Calculated properties

With DFT (PBEsol), we obtain for off-center substitutional H at the Ni site in dinickel silicide (Ni2Si) [Pnma, orthorhombic] (4c nickel site, first neighbor a silicon atom 2.29 Å away) (remark: not checked against measurements) a relative formation energy of H (most stable site = 0) under extreme Ni-rich conditions, at which a native defect forms at no energy cost of 1.46 eV, a relative formation energy of H (most stable site = 0) under extreme Si-rich conditions, at which a native defect forms at no energy cost of 0.02 eV and a formation energy relative to the most stable H site, at the midpoint of the chemical potential range of 0.38 eV.
Calculations on selenium on an arsenic site at an antiphase domain boundary lying on (110) in gallium arsenide (GaAs) [F-43m, cubic] (with an in-plane translation away from the ideal structure, q = +1) with PBEsol on rescaled r²SCAN geometries (VASP) (remark: not checked against measurements) yield an E_seg at the site nearest the fault plane, negative for binding of 0.350 eV and a ΔE_seg (most favorable site near the fault, negative = segregation favored) of -0.042 eV.
With ωB97M-V/SMD//B3LYP-D4, we obtain for transition state 1 of the aqueous Si(NH2)3-NHSi(NH2)3 + H3PO4 reaction (Si-N cleavage, silicon nitride cluster model) (3 further explicit waters, etchant at 1 mol/L, associative path; at this point: Si-O forms) a Wiberg bond order (WBO) of the silicon–nitrogen bond to the leaving group of 0.79, a net atomic charge of the silicon centre from intrinsic atomic orbitals of 1.76 e, an IAO charge on the leaving N of -1.18 e and a WBI(Si–O, forming) of 0.11.
Calculations on a C atom (bonded to 2 H and 2 C; one of 2 alike) of intact adsorbed BuNH2 on dried non-crystalline SiO2 with strained, surface-exposed Si and free OH at an areal density of 1.4 nm⁻² (at a coverage of 0.69/nm²) with r²SCAN on r²SCAN+rVV10 geometries (remark: one small patch, and a learned potential made the glass; the surface is metastable, as it has a lower form) yield a ground-state q_Bader(C) of 0.06 e, a Bader charge on C in the core-hole state, including the charge of the hole of -1.09 e, a screening electrons gained by the adsorbate with the core hole (Bader count, which overstates charge transfer) of 0.06 and an initial-state ΔBE(C 1s) range across like atoms (max − min) of 0.29 eV.
Calculations on the isolated neutral Nb–Rh diatomic system (lowest electronic state found, positive when Rh carries the partial positive charge) with scalar-relativistic r²SCAN yield a μ(R = 1.3 Å) of -1.37 D, a μ(R = 1.4 Å) of -1.66 D, a μ(R = 1.5 Å) of -1.77 D, a μ(R = 1.6 Å) of -1.32 D, a μ(R = 1.8 Å) of -1.42 D and a μ(R = 2 Å) of -1.46 D.
With LAK + defect scattering theory, we obtain for a niobium substitutional (Nb_W) in tungsten (W) [Im-3m, cubic] (remark: spin-orbit coupling would change it) a specific residual resistivity (dilute limit) of 0.396 μΩ cm per at.%.
Calculations on the aqueous equilibrium [WO3(OH)]⁻ + Cl⁻ + H2O + H⁺ ⇌ [WO2Cl(OH)2(H2O)]⁻ with LC-ωPBE-D3(BJ)/SMD//B3LYP-D4 with no outer waters and a literature proton hydration energy (remark: not checked against measurements, and ωB97M-V/SMD's mean absolute error on binding constants is 8.1 log units) yield a decimal logarithm of the equilibrium constant K at 25 °C of 6.9.
With r2SCAN meta-GGA, we obtain for a single N-for-O substitution in a low-density model of amorphous InGaZnO4 at 5.53 g/cm³ (charge -1, as a nitride ion, with N bonded to Ga at 1.87 Å, Ga at 1.95 Å, Zn at 2.00 Å, In at 2.11 Å) (remark: a learned potential made the glass) a highest harmonic frequency from a partial Hessian of the defect atoms only of 775 cm^-1 and a Bader effective charge of that N of -1.59 e.
Calculations on a Zn atom (bonded to 4 O; 2.49 Å from the defect) at interstitial H (charge +1; as a hydroxyl; nearest metals Zn at 2.3 Å, Zn at 2.3 Å, Zn at 2.5 Å, Zn at 2.5 Å and In at 2.6 Å) in amorphous InZnO_x (In/Zn = 1/3) with r2SCAN meta-GGA (remark: such values missed their lab check; a learned potential made the glass) yield a ⁶⁷Zn C_Q of -13.8 MHz and an EFG asymmetry parameter η of 0.35.
With r²SCAN+rVV10 with HSE06 band edges + a hydrogenic model with r²SCAN's band mass, we obtain for interstitial P in alpha-SnO [P4/nmm] (remark: an unsure finite-size correction; a lower state may be missing; this method missed its lab check) a (0/-1) thermodynamic transition level above the valence band edge of 0.11 eV and a (0/-1) thermodynamic transition level below the conduction band edge of 0.16 eV.
Calculations on the reaction 2 MoO2Cl2(g) + 8 HCOOH(g) → Mo(s) + MoCl4(g) + 8 CO2(g) + 4 H2(g) + 4 H2O(g) with r²SCAN+rVV10//rev-vdW-DF2 (remark: this method missed its lab check, putting depositions too far uphill) yield a ZPE-uncorrected reaction energy (electronic energies only) of 0.37 eV, a Gibbs free energy change at 200 °C for gaseous reactants and products each at 1 bar of -4.33 eV, a Gibbs free energy change at 300 °C for gaseous reactants and products each at 1 bar of -5.14 eV and a Gibbs free energy change at 400 °C for gaseous reactants and products each at 1 bar of -5.96 eV.
Calculations on the reaction Ru(tmm)(CO)3 → Ru(tmm)(CO)2* + CO (Ru(tmm)(CO)3 = tricarbonyl(trimethylenemethane)ruthenium) at a full inhibitor layer of butanethiol (bound by BuSH + OH* → C4H9S* + H2O; 3.3 per nm²), less one molecule per cell, on amorphous HfO2 with 6.7 OH per 100 Å² of surface (1.19 nm² surface unit cell, gas-phase pressure of 10 Pa) with transition-state theory on ωB97M-V//r²SCAN+rVV10 (remark: not checked against measurements; a higher saddle may lie on the way; a spectator ligand has slipped on or left its metal; an unconfirmed saddle; one patch of a glass that a learned potential made; the separated products may be too high; with estimated vibrations) yield a log10 of the net rate per site in s⁻¹ at 150 °C, for this reaction in the absence of competing ones of -10.8.
With harmonic transition-state theory on RPBE//rev-vdW-DF2, we obtain for NH_ads + O_ads -> OH_ads + N_ads on NiSi(111) (mixed Ni/Si-terminated) (remark: a much lower path may exist) a log10 of the forward rate constant in s⁻¹ at 200 °C, per site at unit coverages of 1.8, a log10 of the forward rate constant in s⁻¹ at 300 °C, per site at unit coverages of 3.8, a log10 of the forward rate constant in s⁻¹ at 400 °C, per site at unit coverages of 5.2 and a lg(k_rev/s⁻¹) at 300 °C, site-normalised, unit coverages of 7.5.
Calculations on interstitial H in a non-crystalline In-Ga-Zn mixed oxide (In:Ga:Zn = 1:4:1 by moles of metal) (174-atom cell, configuration 5) with DD-PBE0 (remark: a learned potential made the glass; the activation energy is too high, to judge by measurements) yield a minimax barrier for long-range diffusion starting at the lowest-energy site, charge state +1 of 1.57 eV.
Calculations on the initial uptake of tricarbonyl(trimethylenemethane)ruthenium after the inhibitor butanethiol (100 Pa; a layer with a one-molecule gap in each cell wherever it stays) on adsorbate-free TiN(100) versus a-Si3N4 with coverages of 4.3 NH2 nm⁻² and 4.3 NH nm⁻² (precursor supplied at 10 Pa) with transition-state theory on optB88-vdW//r²SCAN+rVV10 (no better than guessing on published processes) (remark: r2SCAN+rVV10 missed its lab check on sticking probabilities; first steps on ideal surfaces, not a film's selectivity; one patch of a glass that a learned potential made; the limits are for a further step that takes 1 s or no time; the slab has a lower form; this approach missed its lab check on selectivity; uptake on TiN(100) is rough) yield a lower limit of the base-10 logarithm of the rate of uptake on TiN(100) relative to that on Si3N4 at 150 °C of -25.3, a lower limit of the base-10 logarithm of the rate of uptake on TiN(100) relative to that on Si3N4 at 250 °C of -20.8, a lower limit of the base-10 logarithm of the rate of uptake on TiN(100) relative to that on Si3N4 at 350 °C of -17.8, an upper limit of log10 of the uptake rate on TiN(100) over that on Si3N4 at 150 °C of -20.4, an upper limit of log10 of the uptake rate on TiN(100) over that on Si3N4 at 250 °C of -15.5 and an upper limit of log10 of the uptake rate on TiN(100) over that on Si3N4 at 350 °C of -13.3.
Calculations on a C atom (bonded to 4 Si at 1.88 to 1.90 Å; 1.5 Å into the 4H-SiC from the interface at the Si face (0001) of 4H-SiC) in a stack of Al2O3 on a 4H-SiC(0001) substrate with HSE06 ΔSCF (remark: atoms' shifts narrowly missed their lab check; one small model of the interface) yield a ΔBE(C 1s) vs. the 4H-SiC interior mean of -0.07 eV.
With r2SCAN meta-GGA, we obtain for an As dangling bond (backed by two Ga) with added H near the interface of Al2O3 on As-terminated GaAs(001) (0.7 Å beneath the top (001) surface of GaAs, As-terminated, in contact with Al2O3, interface 1) (remark: one site in one model; a lower structure may be missing; not checked against measurements) a passivation energy ΔE_pass w.r.t. molecular H2 at EF − E_VBM = Eg/2 in GaAs (< 0 if exothermic) of -0.23 eV.
Calculations on surface-bound CH3OH on silicon-terminated C54-TiSi2(111) with optB88-vdW//rev-vdW-DF2 (remark: the same calculation in rev-vdW-DF2 missed its lab check) yield an E_ads (negative if bound) of -0.51 eV and a formation energy (gas-phase references: CH4, H2O, H2) of 0.65 eV.
Calculations on the reaction HfCl4 → HfCl4* (between the inhibitors) at a full inhibitor layer of acetylacetone (enol) (bound by Hacac → C5H7O2* + ½ H2; 3.4 per nm²), less one molecule per cell, on bare TiN(100) slab (cell footprint 1.78 nm²) with rev-vdW-DF2//r²SCAN+rVV10 (remark: not checked against measurements) yield a reaction energy from the separated reactants to the adsorbed products of -1.71 eV.
With HSE06 ΔSCF on r²SCAN geometries, we obtain for an aluminum–gallium defect pair (Al_Ga–Ga_i) in monoclinic gallium oxide (charge +3, on the Ga site with 4 O at 1.84 to 1.87 Å, atom: O with 1 Al at 1.84 Å and 3 Ga at 1.85 to 2.16 Å, 1.7 Å from the defect) (remark: such values missed their lab check) an oxygen 1s core-electron binding energy minus its value at the same site in the defect-free lattice of 1.73 eV and a ΔEB(O 1s) relative to the perfect-crystal O site average of 1.83 eV.
With scalar-relativistic r²SCAN, we obtain for an isolated pair of neutral S and Cu atoms (lowest electronic state found, the interaction energy over the bare nuclei's repulsion) (remark: not checked against measurements) a screening function of the repulsive pair potential at 1.1 Å of 0.00578, a screening function of the repulsive pair potential at 1.2 Å of 0.00380, a screening function of the repulsive pair potential at 1.3 Å of 0.00234, a screening function of the repulsive pair potential at 1.4 Å of 0.00125, a screening function of the repulsive pair potential at 1.5 Å of 0.000462 and a screening function of the repulsive pair potential at 1.6 Å of -9.92e-05.
With DFT-LDA, we obtain for HfO2:Sr (Pca2₁, 6.25% cation-site substitution, 3.12% of O sites vacant for charge balance) ((001) layer strained biaxially by 0%, random alloy modelled by a single Hf30Sr2O62 SQS, no domain walls, long axis as 1 and polarization direction as 3, fluorite taken as the nonpolar reference) (remark: not checked against measurements) a d33,eff of a clamped film along the film normal of -4.06 pm/V.
With PBE0-D3(BJ), we obtain for gaseous Ti(NiPr2)(OMe)3 an electric dipole moment of 0.97 D, an E_HOMO of -6.10 eV, a computed frontier orbital energy gap of 5.57 eV, an E_ZPE of 838.3 kJ mol⁻¹, an absolute entropy at 298 K (standard state) of 651 J/(mol K) and a wavenumber of the strongest IR-active mode in the harmonic approximation of 1195 cm^-1.
Calculations on the gas-phase reaction SnCl4(thf) → SnCl4 + THF (thf: tetrahydrofuran) with a collision-limit estimate on ωB97M-V//PBE0-D3(BJ) (remark: not checked against measurements) yield an upper limit of log10 k∞ (k∞ in s⁻¹) at 200 °C of 12.1.
Calculations on gaseous Rh(NH2) (name: amidorhodium) with binary-encounter-Bethe (BEB) theory on Hartree-Fock orbitals with an ωB97M-V threshold (remark: not checked against measurements; Hartree-Fock's electronic state may differ from DFT's) yield a ⟨σ_ion v⟩ for Maxwellian electrons at kT_e = 2 eV of 6.2e-16 m³/s, a ⟨σ_ion v⟩ for Maxwellian electrons at kT_e = 3 eV of 3.7e-15 m³/s, a ⟨σ_ion v⟩ for Maxwellian electrons at kT_e = 5 eV of 1.8e-14 m³/s and a ⟨σ_ion v⟩ for Maxwellian electrons at kT_e = 10 eV of 7.6e-14 m³/s.
With scalar-relativistic r²SCAN, we obtain for the isolated neutral Ne–Se diatomic system (lowest electronic state found, relative to the separated-atom limit) (remark: not checked against measurements) an interaction energy at a separation of 0.45 Å of 938.6 eV, an interaction energy at a separation of 0.5 Å of 696.1 eV, an interaction energy at a separation of 0.6 Å of 408.2 eV, an interaction energy at a separation of 0.7 Å of 243.8 eV, an interaction energy at a separation of 0.8 Å of 143.9 eV and an interaction energy at a separation of 0.9 Å of 85.44 eV.
With ωB97M-V/SMD//B3LYP-D4, we obtain for the aqueous oxidation of the Si-Si bond of Si(OH)3-SiH2BH3⁻ (a cluster model of boron-doped silicon) by peracetic acid (3 further explicit waters, etchant at 1 mol/L, one-step oxidation) (remark: this method missed its lab check) a gas-phase ΔEel part of the activation Gibbs energy at 25 °C of -12.1 kJ mol⁻¹, a continuum solvation component of the Gibbs free energy barrier at 25 °C of 45.0 kJ mol⁻¹, a ZPE part of the Gibbs barrier (25 °C) of 6.8 kJ mol⁻¹, a thermal enthalpy component of the free energy barrier at 25 °C of -2.3 kJ mol⁻¹ and a −TΔ‡S (25 °C) of 59.5 kJ mol⁻¹.
Calculations on formation of cyclo[CCCH2CHCCHCH2CH]* and H* from cyclo[CCCH2CH2CCHCH2CH]* on the Ir(111) facet with rev-vdW-DF2 yield a C-H bond length in the transition state (breaking bond) of 1.55 Å, a TS imaginary mode frequency with a frozen slab (absolute value) of 779 cm^-1, a total net Bader charge of the adsorbed species in the TS geometry of -0.49 e and an E_ZPE(TS) − E_ZPE(IS) of -0.15 eV.
Calculations on an O atom (bonded to 4 In; 3.64 Å from the defect) at interstitial H (charge -1; as H on metal; nearest metals Zn at 1.7 Å, In at 2.3 Å, In at 2.4 Å, In at 2.5 Å and In at 3.0 Å) in a-InGaZnO (In:Ga:Zn = 4:1:1) with LAK on r²SCAN geometries (remark: such values missed their lab check; a learned potential made the glass; usually not the lowest form at this charge; includes a lasting rearrangement of the glass) yield a ¹⁷O QCC (C_Q) of 2.91 MHz.
Calculations on a Ga dangling bond (backed by three N) with added OH near the interface of SiO2 on the polar faces of GaN (distance from interface 1 0.7 Å, within GaN, (0001) Ga-face in contact with SiO2) with HSE06 hybrid DFT (remark: one site in one model; a lower structure may be missing; the passivant also bonds to other atoms; the defect moves or rebonds away from this site; this method missed its lab check) yield a +2/0 trap level above the GaN valence band edge of 2.17 eV.
With HSE06 hybrid DFT, we obtain for ZnO in the wurtzite structure with 4.17% of its O atoms removed without charge compensation (Zn48O46 periodic cell, no epitaxial constraint, relaxed lattice, free of domain walls) (remark: not checked against measurements) a piezoelectric tensor component e33 of 1.05 C/m2, a piezoelectric tensor component e31 of -0.48 C/m2, a piezoelectric tensor component e15 of -0.35 C/m2 and a substrate-clamped piezoelectric coefficient (e31,f) of -0.96 C/m2.
With r2SCAN meta-GGA, we obtain for layered hexagonal (held flat) AlN with Zn on 33.3% of the cation sites and Ta on 16.7% of the cation sites (stress-free, one quasi-random Al24Zn16Ta8N48 cell) (remark: not checked against measurements) an a-axis lattice parameter of 3.384 Å and a cell length c of 4.409 Å.